Calculations on the (110) surface plane of WRu3Si2 in No. 123 (8.1 Å thin film) with r2SCAN+SOC yield an E_vac − EF of 4.77 eV.

With PBEsol, we obtain for Rh5Pt2 in No. 139 a lowest Γ-point phonon frequency excluding acoustic modes (imaginary reported as negative) of 68.36 1/cm.

With LDA, we obtain for TaMoCuAl8 in No. 8 a DOS near EF (about ±0.4 eV) of 0.259 states/eV per atom.

With rMS-RPBEl, we obtain for TiRu3P2 in No. 26 a DOS near EF (about ±0.4 eV) of 0.387 states/eV per atom.

With HSE06, we obtain for a neutral Ag interstitial in Au5Ag4 in I4/mmm (27-atom cell) a DOS near EF (about ±0.4 eV) of 0.258 states/eV per atom.

With PBEsol, we obtain for a neutral germanium monovacancy in La3Pt3Ge in No. 2 (28-atom simulation cell) a DOS near EF (about ±0.4 eV) of 0.732 states/eV per atom.

Calculations on a neutral zinc monovacancy in ordered Mg0.875Zn0.125 in No. 156 (supercell of 72 atoms, under magnesium-rich conditions) with AM05 (remark: doubtful: it includes the strain energy of another functional's geometry) yield a formation enthalpy of 0.94 eV.

With PBEsol, we obtain for a neutral Sn vacancy in Ru2GeSn in P4/mmm (32-atom cell) a DOS near EF (about ±0.4 eV) of 0.407 states/eV per atom.

Experiment gives Fe3Al (Fm-3m) an ordered moment of 1.46 μB (for Fe, Fe II site, average). With MS-PBEl, we obtain for D03-ordered triiron aluminide a DOS near EF (about ±0.4 eV) of 0.896 states/eV per atom, a spin polarisation near the Fermi level of -50.62 % and a highest spin moment of any atom of 2.396 Bohr magnetons.

With r2SCAN+rVV10, we obtain for a vanadium dopant on a molybdenum site in MoCu in No. 123 (substituted fraction x = 1/16) an energy of substitution of -0.32 eV.

Calculations on GaInSe3 in No. 36 with rev-vdW-DF2 yield a volume of 26.0 Å3/atom.

With AM05, we obtain for a neutral Rh vacancy in Rh2InSi in P4/mmm (32-atom cell, from the pure elements) (remark: doubtful: it includes the strain energy of another functional's geometry) a formation enthalpy of 1.94 eV.

With HSE12s, we obtain for the (100) surface plane of HfTaC2 in No. 129 (8.0 Å thin film) (remark: doubtful: it includes the strain energy of another functional's geometry) a specific surface energy of 3.76 J m-2.

Calculations on a neutral silicon monovacancy (site 3 of 3) in Hf3Co2Ni4Si6 in No. 12 (pure-element reservoirs, 45-atom supercell) with r2SCAN yield a formation enthalpy of 2.93 eV.

With PBE0, we obtain for a tellurium dopant on a bromine site (1-fold site) in MgInBr3 in No. 62 (4.17% Te substitution) (remark: doubtful) a calculated widest gap in the density of states around EF of 1.363 eV.

Calculations on a lithium dopant on an indium site (site 1 of 2) in In3Te4 in No. 166 (substituted fraction x = 1/12) with vdW-DF-cx yield a DOS near EF (about ±0.4 eV) of 0.266 states/eV per atom.

With PET-OMat-S (machine-learned potential), we obtain for Ti2In5 in No. 127 a volume of 22.1 Å3/atom.

With PBEsol, we obtain for the (100) surface plane of RuRh3 in No. 139 (9.4 Å thin film) a calculated band gap of 0.00 eV.

With HLE16, we obtain for a neutral niobium monovacancy in AlNbO4 (aluminum niobate) in No. 216 (24-atom simulation cell) a calculated widest gap in the density of states around EF of 2.525 eV and a calculated E_gap (HOMO-LUMO) of 0.000 eV.

With BLYP, we obtain for a neutral In-on-Ir antisite in Mg3Ir2RhIn3 in P-62m (27-atom cell, from the pure elements) (remark: doubtful: it includes the strain energy of another functional's geometry) a formation enthalpy of 1.86 eV.

With PET-MAD-S 1.6 (machine-learned potential), we obtain for Cu4Zn4Al in No. 139 a volume of 12.8 Å3/atom.

Calculations on a neutral antimony monovacancy (site 3 of 3) in ScSb3Se4Te2 in No. 1 (30-atom simulation cell) with optB88-vdW (remark: doubtful) yield a total spin magnetic moment of the cell of 0.303 Bohr magnetons and a highest spin moment of any atom of 0.112 Bohr magnetons.

Calculations on the (10-10) surface plane of Mg2RhAl3 in No. 194 (13.6 Å thin film) with HSE06 yield a calculated band gap of 0.00 eV.

With r2SCAN, we obtain for a bismuth dopant on a tin site in cubic niobium-tin (substituted fraction x = 1/8) an a-axis lattice constant of 5.309 Å, a mean dopant–neighbour distance over the 12 closest atoms of 2.998 Å and a relative variation of the volume per atom of 0.400 %.